{"compound": "H2O + bare diamond(100)-(2×1) symmetric-dimer system", "system": "molecular adsorbate, areal density 0.99 nm⁻²", "method": "RPA+rSE@PBEsol//r2SCAN+rVV10", "remark": "this method missed its lab check; at best metastable, as a reacted form is lower in r2SCAN+rVV10", "E_slab+ads − E_slab − E_ads,free [eV]": -0.24}